Calculated properties

* free-standing (111) slab of polar orthorhombic (Pca21) ZrO$_2$ with 5 cation layers, polar axis [001], (1×2) surface cell of 92 Å² with 3 × (OH⁻ adsorbed on the P+ surface, H⁺ on the P− surface): r²SCAN+rVV10 (remark: not checked against measurements; includes the effect of the field from its faces' net charge) excess stress per surface in the direction of the 7.17 Å cell edge (positive values tensile) 4.64 N/m, excess stress per surface transverse to the 7.17 Å cell edge (positive values tensile) 3.02 N/m, magnitude of the excess stress σ$_{xy}$ per face (x along the 7.17 Å cell edge) 0.08 N/m